Calculated properties

Calculations on TaMoS2Se2 [P3m1] with r²SCAN+rVV10 yield a DOS within ~0.4 eV of EF of 0.341 states/eV per atom.
Calculations on a V(Sn)⁰ center (next to 4 Au and 2 Cu) in monoclinic Au₅CuSn₆ [C2/m] (supercell of 36 atoms) with r2SCAN yield a DOS within ~0.4 eV of EF of 0.365 states/eV per atom.
With revPBE, we obtain for L1₂-ordered AgPt₃ a DOS within ~0.4 eV of EF of 0.938 states/eV per atom and a mixing energy relative to Ag and Pt in the Fm3̄m structure of 31.66 meV per atom.
With WC, we obtain for MoP [P3m1] (under -0.8% of biaxial strain in the (0001) plane) a DOS within ~0.4 eV of EF of 0.393 states/eV per atom.
Calculations on a Ga(Zn) center (9-fold site) in rhombohedral InZn₅ [R32] (1 in every 20 substituted) with PBE yield a DOS within ~0.4 eV of EF of 0.275 states/eV per atom.
Calculations on a neutral N vacancy (next to 2 Mo and 4 Ti) in TiMoN2 [C2/m] (32-atom cell) with r2SCAN yield a DOS within ~0.4 eV of EF of 0.388 states/eV per atom.
With PBEsol, we obtain for a Si(Pt)⁰ center in orthorhombic Pt₂Si₂Th [Immm] (biaxially strained by -1.2% in the (100) plane, cell of 25 atoms) a DOS within ~0.4 eV of EF of 0.428 states/eV per atom.
Calculations on orthorhombic SiTi [Cmmm] ((010) biaxial strain, ε∥ = +0.8%) with PBEsol yield a DOS within ~0.4 eV of EF of 0.593 states/eV per atom.
With PBE+rVV10L, we obtain for a neutral O vacancy (next to 1 Re and 1 W) in WReO6 [P4/mmm] (32-atom cell) a DOS within ~0.4 eV of EF of 0.256 states/eV per atom.
With r2SCAN, we obtain for a neutral N vacancy (next to 5 Ti and 1 Zr) in ZrTi4N5 [I4/m] (30-atom cell) a DOS within ~0.4 eV of EF of 0.438 states/eV per atom.
With PBE, we obtain for Si substituting for Al (site 3 of 7) in Ti4NiAl11 [P4mm] (4.55% Si) a DOS within ~0.4 eV of EF of 0.513 states/eV per atom, a spin polarisation of the electronic states near the Fermi level of -0.81 %, a total magnetization of the cell of 0.351 μ_B and a maximum local spin moment of 0.069 μ_B.
Calculations on a V(Ge)⁰ center (next to 3 Ge and 1 Si) in trigonal CGe₂Si [P3m1] (supercell of 32 atoms) with GFN1-xTB (tight binding) yield a DOS within ~0.4 eV of EF of 0.173 states/eV per atom.
Calculations on a Sb(Sn) center in alpha-OSn (25% Sb doping) with r²SCAN+D3(BJ) yield a DOS within ~0.4 eV of EF of 0.187 states/eV per atom.
Calculations on hexagonal NbSe₄W [P6̄m2] with rev-vdW-DF2 yield a DOS within ~0.4 eV of EF of 0.412 states/eV per atom.
With LDA, we obtain for a P(Se) center in hexagonal MoSe₂TaTe₂ [P6̄m2] (25% P doping) (remark: doubtful: the cells may differ in a second way, such as a distortion that only some of them made, so their differences needn't come from the stated change) a DOS within ~0.4 eV of EF of 0.515 states/eV per atom.
With r2SCAN, we obtain for TaMoS2Te2 [P-6m2] a DOS within ~0.4 eV of EF of 0.542 states/eV per atom.
With PBE, we obtain for orthorhombic ordered Sn₀.₃₁₂₅Ge₀.₆₈₇₅ [Pmm2] a DOS within ~0.4 eV of EF of 0.054 states/eV per atom.
With PBEsol, we obtain for an As(Si) center in tetragonal LaRuSi [P4/nmm] (1 in every 8 substituted) a DOS within ~0.4 eV of EF of 0.660 states/eV per atom.
With PBE, we obtain for a V(Hf)⁰ center in trigonal HfN₃Zr₂ [P3̄m1] (supercell of 36 atoms) a DOS within ~0.4 eV of EF of 0.281 states/eV per atom.
With PBEsol, we obtain for a Mg(Li) center in hexagonal Hg₃Li [P6₃/mmc] (16.7% Mg doping, +1.2% biaxial strain in the (0001) plane) a DOS within ~0.4 eV of EF of 0.283 states/eV per atom.
With PBE+D3(BJ), we obtain for a V(Se)⁰ center (next to 3 Ta) in hexagonal Se₄TaW [P6̄m2] (supercell of 24 atoms) (remark: doubtful) a DOS within ~0.4 eV of EF of 0.344 states/eV per atom.
With revPBE, we obtain for cubic Ga₂LiPd [Fm3̄m] a DOS within ~0.4 eV of EF of 0.245 states/eV per atom.
With r2SCAN, we obtain for a neutral Si vacancy (site 4 of 4) in ZrTiSi4 [Amm2] (30-atom cell) a DOS within ~0.4 eV of EF of 0.281 states/eV per atom.
With r2SCAN, we obtain for hexagonal CRe₂ [P6₃/mmc] a DOS within ~0.4 eV of EF of 0.247 states/eV per atom.
Calculations on a Ge(Al) center (site 4 of 5) in trigonal Al₁₀MoTi [P312] (1 in every 30 substituted) with PBE (remark: doubtful) yield a DOS within ~0.4 eV of EF of 0.433 states/eV per atom.
Calculations on an Inᵢ⁰ center in monoclinic AlIn₆ [C2/m] (supercell of 35 atoms) with LDA yield a DOS within ~0.4 eV of EF of 0.438 states/eV per atom.
Calculations on orthorhombic Al₂Ti [Cmcm] with r2SCAN yield a DOS within ~0.4 eV of EF of 0.632 states/eV per atom.
With r2SCAN, we obtain for a neutral Al vacancy in HfNbAlC [P-3m1] (32-atom cell) a DOS within ~0.4 eV of EF of 0.412 states/eV per atom.
Calculations on a V(Co)⁰ center (site 2 of 2) in orthorhombic Co₃NiSi₈ [Pmmm] (supercell of 24 atoms) with r2SCAN yield a DOS within ~0.4 eV of EF of 0.224 states/eV per atom.
With r²SCAN+rVV10, we obtain for Mg2Y3Lu [C2] a DOS within ~0.4 eV of EF of 1.198 states/eV per atom.
With GFN1-xTB (tight binding), we obtain for Sb substituting for Nb in NbMoS2Se2 [P-6m2] (1 in 4) a DOS within ~0.4 eV of EF of 0.462 states/eV per atom.
Calculations on a Mn(Fe) center in rhombohedral AgFeO₂ [R3̄m] (25% Mn doping) with PBEsol yield a DOS within ~0.4 eV of EF of 0.545 states/eV per atom, a spin polarisation of the electronic states near the Fermi level of -75.79 %, a total magnetization of the cell of 5.319 μ_B and a maximum local spin moment of 2.432 μ_B.